compound & symmetry & case & method & remark & result & experimental value \\
\hline
SnO2 & P2_1/c & - & SG4 & doubtful & mean electronic dielectric constant ε∞ 5.027; zero-frequency electronic refractive index (directional average) 2.242 & SnO2 (P42/mnm): electronic permittivity = 4.1 (approximate value); SnO2 (tetragonal, P42/mnm): refractive index = 1.997 (293 K) \\
Co2Pd2Pt & I4mm & - & optPBE-vdW & - & density of states within about 0.2 eV of the Fermi energy 1.069 states/eV per atom; degree of spin polarisation around EF -44.55 %; largest single-site spin moment (m_max) 1.810 μ_B & - \\
CO2 & Pa-3 & - & optB88-vdW & - & polycrystalline shear modulus in the Voigt-Reuss-Hill approximation 7.20 GPa; Hill-averaged Young's modulus 19.02 GPa; elastic tensor component C11 23.93 GPa; elastic tensor component C12 14.65 GPa; elastic tensor component C44 9.66 GPa & Young's modulus = 13.12 GPa (solid, 80 K) \\
In4GaAlP6 & Cm & - & PET-MAD-S 1.6 (machine-learned potential) & - & enthalpy of formation -0.44 eV per atom & - \\
MgCd3Zn2Se6 & Cm & - & DFT-PBEsol & - & V/N 25.9 Å3/atom & - \\
BaSrZrMnO6 & F-43m & spins 120° spiral & DFT-PBEsol & - & mean nearest-neighbour distance 2.100 Å & - \\
Sr3Rh7Cu2 & R-3m & at 2.5 GPa & r²SCAN+D3(BJ) & - & density of states within about 0.4 eV of the Fermi energy 1.016 states/eV per atom & - \\
LuLiSn2 & P4/nmm & - & DFT-PBEsol & without LO-TO splitting & highest Γ-point phonon frequency 381 cm⁻¹ & - \\
Sr2CdF6 & Cmce & - & DFT-PBEsol & - & V/N 15.0 Å3/atom & - \\
PbSrInSbO6 & F-43m & - & DFT-HSE06 & - & theoretical band-gap energy 3.22 eV & - \\
C18H14O2Se2 & P-1 & +3% biaxial strain in the (001) plane & rVV10 & - & strain energy 0.971 meV/atom; average in-plane normal stress (+ tensile, − compressive) 0.436 GPa & - \\
RuO4 & C2/c & biaxially strained by +2% in the (001) plane & GW (G₀W₀@r²SCAN) & - & theoretical lowest direct bandgap 5.016 eV & - \\
Fe3Al2 & Fdd2 & -2.4% biaxial strain in the (010) plane, other dimensions held & DFT-PBEsol & doubtful & strain energy 17.29 meV/atom & - \\
MgCdHg2Te4 & I-4m2 & - & DFT-r2SCAN & - & enthalpy of formation -0.35 eV per atom & - \\
r-BN & R3m & at p = 3 GPa & rVV10 & doubtful & reciprocal of the direction-averaged inverse hole effective mass 0.918 m_0 & - \\
C9H5N & P-1 & at p = 2 GPa & r²SCAN+rVV10 & - & theoretical band-gap energy 2.97 eV & - \\